DFT results

[PBEsol ΔSCF on r2SCAN+rVV10 geometries] surface-fluorinated monoclinic HfO2(001) bearing 7.6 bridging fluorine atoms per square nanometer, surface Hf atom (bonded to 4 O and 2 F, and to As of the adsorbate; 1.0 Å below the adsorbate-free surface's top heavy atom) beside intact adsorbed AsH3, adsorbate coverage of 0.95 per nm² (remark: its lab check passed, but had no case like this; one of several forms of this termination; the surface is metastable, as it has a lower form; its calibration, in a metal, may not carry over; less sure for a transition metal in a compound): core-level Hf 4f7/2 binding energy (from the vacuum level of the adsorbate-free surface, calibrated to one measured line) = 22.18 eV
[r2SCAN molecular dynamics] amorphous SiO2 with 1.4 free OH groups per nm², one impact of a neutral 25 eV H atom, normal incidence, impact line 0.34 Å from an O atom 0.6 Å below the top and 1.46 Å from a Si atom 1.2 Å below the top, slab at 0 K, at peak force on the projectile (remark: the slab is thin for this impact; one trajectory, not a mean; a learned potential made the glass): depth of the projectile (below the host's highest atom, negative above it) = 0.24 Å